Computed values

Formula, Case, Method, Remark, "per-cell reduction in infrared intensity IIR, from peak height as a single-line equivalent [km/mol]"
β-Si3N4(10-10) with 4.5 NH2/nm² and 4.5 NH/nm², "loss peak (mostly the bend of NH bonded to two Si) in the infrared difference spectrum (after less before, reacting groups only, field normal to the surface, 20 cm-1 line width) of the step N-H* + HfCl4 → N-HfCl3* + HCl, 1.3 nm² cell", r2SCAN+rVV10, not checked against measurements; the product may have lower forms, 1.6
α-cristobalite SiO2(101) with 4.9 single silanols per nm², "loss peak (mostly the antisymmetric deformation of CH3 bonded to Si) in the infrared difference spectrum (after less before, reacting groups only, field normal to the surface, 20 cm-1 line width) of the step O-SiMe3* + HfCl4 → O-HfCl3* + SiMe3Cl (earlier: SiMe3(NMe2) binds at O-H and loses NMe2 as HNMe2), 1.6 nm² cell", r2SCAN+rVV10, not checked against measurements; the product may have lower forms, 7.2
a-InGaZnO4 with 6.9 surface OH sites per nm², "loss peak (mostly the O-H stretch of hydrogen-bonded OH bonded to Ga and In) in the infrared difference spectrum (after less before, reacting groups only, field normal to the surface, 20 cm-1 line width) of the step O-H* + O-SiH2(NHtBu)* → (O)2SiH2* + tBuNH2 (earlier: SiH2(NHtBu)2 binds at O-H and loses NHtBu as tBuNH2), 1.2 nm² cell", r2SCAN+rVV10, "not checked against measurements; one small patch, and a learned potential made the glass; the product may have lower forms", 170